Calculated properties

LaPt2Ge2(1 0 0) slab (space group P4/nmm, no. 129), LaPt2Ge2-terminated, with LaPt2Ge2 beneath
functional: r²SCAN
E_surf: 1.10 J/m²

SmCuSi(10-10) slab (space group P63/mmc, no. 194), terminated by half a plane of Sm, with CuSi beneath
functional: r²SCAN
E_surf: 1.78 J/m²

tetragonal spinel copper chromite(1 1 0) slab, terminated by half a plane of Cu, with 2 O beneath
functional: r²SCAN
E_surf: 1.48 J/m²

lanthanum diarsenide(1 2 -1) slab (space group P21/c, no. 14), La-terminated, with LaAs3 beneath
functional: r2SCAN+rVV10
E_surf: 0.96 J/m²

Fe7Zn(1 0 1) slab (space group I4/mmm, no. 139), terminated by half a plane of Zn, with Fe beneath
functional: r²SCAN
E_surf: 2.42 J/m²

YHfRh2(0 0 1) slab (space group P4/mmm, no. 123), terminated by half a plane of Y, with Rh beneath
functional: r²SCAN
E_surf: 1.50 J/m²

BABF(10-12) slab (space group P-62c, no. 190), terminated by F (out of OF), with O (out of OF) and F beneath
functional: r²SCAN
E_surf: 0.74 J/m²

Mg3Ta6O11(0001) slab (space group P-3m1, no. 164), terminated by half a plane of Mg, with Mg and 3 O beneath
functional: r²SCAN
E_surf: 1.57 J/m²

C16H16I2O14Zn2 (space group C2), (10-1) surface, ending in O (out of HO) over O (out of HO), 2 H, C (out of COI), OI (out of COI), H (out of HO), H (out of HO) and CH
functional: r2SCAN+rVV10
E_surf: 0.30 J/m²

Sc4PSe2S(0 0 1) slab (space group P2/m, no. 10), terminated by half a plane of Se, with 2 Sc beneath
functional: r²SCAN
E_surf: 1.15 J/m²

1T-silicon ditelluride(0001) slab (space group P-3m1, no. 164), Te-terminated, with Si beneath
functional: r2SCAN+rVV10
E_surf: 0.16 J/m²

KTlBr4(1 0 1) slab (space group Pnna, no. 52), Br-terminated, with Tl, Br, Br, Br and K beneath
functional: r2SCAN+rVV10
E_surf: 0.25 J/m²

Ca3Ir(CN)3 (space group P63/m), (11-20) surface, ending in N (out of CN) over Ca (out of CaC), N, C (out of CaC), Ca, C (out of CN) and CaN
functional: r²SCAN
E_surf: 0.70 J/m²

Sc4AsSe4 (space group I4/m), (110) surface, ending in half a plane of As over Sc
functional: r²SCAN
E_surf: 0.99 J/m²

anti-Ruddlesden-Popper Sr4P2O (space group I4/mmm), (001) surface, ending in Sr over P
functional: r2SCAN+rVV10
E_surf: 0.71 J/m²

SrSc2Se4(1 0 0) slab (space group Pnma, no. 62), Sr-terminated, with Se beneath
functional: r2SCAN+rVV10
E_surf: 0.71 J/m²